the gas-phase DI channel e⁻ + SiH3O → 2e⁻ + Si(O)H2⁺ + H (parent molecule: siloxy radical) was studied in CCSD(T)//ωB97X-D3(BJ) (remark: not checked against measurements), where its thermochemical threshold energy at 0 K equals 11.79 eV.
Within r2SCAN-D4//ωB97X-D3(BJ), Ge⁻ formation from gaseous Ge(SiH3) by electron attachment with loss of neutral SiH3 (remark: not checked against measurements) is found to have a thermochemical threshold energy at 0 K of 0.87 eV.
the reaction HfF4(C2H4)(g) + e⁻ → HfF3(C2H4)⁺(g) + F⁻(g) + e⁻ was studied in ωB97M-V//ωB97X-D3(BJ) (remark: not checked against measurements), where its thermochemical threshold energy at 0 K equals 9.88 eV.
Within r2SCAN-D4//ωB97X-D3(BJ), the gas-phase dissociative ionization e⁻ + AsMe2(SMe) → AsMe(SMe) + CH3⁺ + 2 e⁻ (remark: not checked against measurements) is found to have a thermochemical threshold energy at 0 K of 12.47 eV.